* InGaPSb [Pmn21]: PBEsol density of states within about 0.2 eV of the Fermi energy 0.046 states/eV per atom
* TiSnTe6 [Pm, monoclinic]: rev-vdW-DF2 density of states within about 0.2 eV of the Fermi energy 0.572 states/eV per atom
* Sc3Ru2Au [P4/mmm, tetragonal]: r2SCAN density of states within about 0.2 eV of the Fermi energy 0.405 states/eV per atom, c-axis Drude plasma frequency 4.657 eV, bulk resistivity × MFP, directional mean 15.70 10⁻¹⁶ Ω m², resistivity–mean free path product in the basal plane 15.09 10⁻¹⁶ Ω m², ρλ product along [001] 17.08 10⁻¹⁶ Ω m²
* Nb2ReZn [P4/mmm]: BLYP density of states within about 0.2 eV of the Fermi energy 0.767 states/eV per atom, average Fermi velocity 3.336 10⁵ m/s, Hill shear modulus 45.08 GPa, isotropic Young's modulus in the Voigt–Reuss–Hill (VRH) scheme 123.6 GPa, single-crystal elastic constant C11 240.7 GPa, single-crystal elastic constant C12 140.0 GPa
* TaMo5 [Cmmm, orthorhombic]: HSE06 density of states within about 0.2 eV of the Fermi energy 0.401 states/eV per atom
* BaAgIn2 [R3m, rhombohedral]: MS0 density of states within about 0.2 eV of the Fermi energy 0.476 states/eV per atom, average Fermi velocity 5.922 10⁵ m/s
* Mg3Hf4Zr2 [P-1, triclinic], at p = 3 GPa: r2SCAN density of states within about 0.2 eV of the Fermi energy 0.491 states/eV per atom
* LaCaSi4 [I-4m2, tetragonal]: HSE06 density of states within about 0.2 eV of the Fermi energy 0.258 states/eV per atom
* ZrV3C4 [Pm-3m]: HISS+SOC density of states within about 0.2 eV of the Fermi energy 0.333 states/eV per atom
* TaRhNi2 [I-4m2, tetragonal]: LDA density of states within about 0.2 eV of the Fermi energy 0.763 states/eV per atom, average Fermi velocity 2.787 10⁵ m/s
* TiTaCr4 [F-43m]: PBEsol density of states within about 0.2 eV of the Fermi energy 0.633 states/eV per atom, Hill shear modulus 90.38 GPa, isotropic Young's modulus in the Voigt–Reuss–Hill (VRH) scheme 240.8 GPa, single-crystal elastic constant C11 347.9 GPa, single-crystal elastic constant C12 184.3 GPa, single-crystal elastic constant C44 96.56 GPa
* TaMnIrNi [Pmmm, orthorhombic]: r²SCAN+rVV10 density of states within about 0.2 eV of the Fermi energy 0.503 states/eV per atom, average Fermi velocity 4.210 10⁵ m/s, near-EF spin polarization -72.35 %, largest atomic spin magnetic moment 3.125 μB
* CaPtSiGe2 [I4mm, tetragonal], ε_biax = -1.2% in the (110) plane: WC density of states within about 0.2 eV of the Fermi energy 0.319 states/eV per atom
* HfTi3CN3 [Pm-3m, cubic]: PBEsol density of states within about 0.2 eV of the Fermi energy 0.339 states/eV per atom, Hill shear modulus 204.2 GPa, isotropic Young's modulus in the Voigt–Reuss–Hill (VRH) scheme 494.9 GPa, single-crystal elastic constant C11 638.2 GPa, single-crystal elastic constant C12 110.3 GPa, single-crystal elastic constant C44 171.9 GPa
* LaPt5Al2 [I4/mmm]: r2SCAN density of states within about 0.2 eV of the Fermi energy 0.270 states/eV per atom
* InZn2Sn [Fm-3m, cubic]: LAK density of states within about 0.2 eV of the Fermi energy 0.424 states/eV per atom
* Ti4Pt3Cu [Pmmm]: TPSS density of states within about 0.2 eV of the Fermi energy 1.087 states/eV per atom
* WNb3Si3Ge [Pm, monoclinic]: LDA density of states within about 0.2 eV of the Fermi energy 0.489 states/eV per atom
* ordered CaPd2Si0.5Ge0.5P [Amm2, orthorhombic]: vdW-DF-cx density of states within about 0.2 eV of the Fermi energy 0.421 states/eV per atom
* RePd2 [Cmcm]: PBEsol density of states within about 0.2 eV of the Fermi energy 0.725 states/eV per atom
* HfCuAl [P-6m2, hexagonal]: r2SCAN density of states within about 0.2 eV of the Fermi energy 0.524 states/eV per atom, directionally averaged bare plasma frequency 4.542 eV, basal-plane Drude plasma energy ħω_p 4.196 eV, c-axis Drude plasma frequency 5.163 eV, bulk resistivity × MFP, directional mean 12.75 10⁻¹⁶ Ω m², resistivity–mean free path product in the basal plane 14.75 10⁻¹⁶ Ω m²
* Zr3TaC [Pm-3m, cubic]: LDA+SOC density of states within about 0.2 eV of the Fermi energy 0.911 states/eV per atom
* WTi2C3 [Amm2, orthorhombic]: HSE06 density of states within about 0.2 eV of the Fermi energy 0.367 states/eV per atom
* AuAg [P-6m2, hexagonal]: PBEsol density of states within about 0.2 eV of the Fermi energy 0.243 states/eV per atom, average Fermi velocity 12.03 10⁵ m/s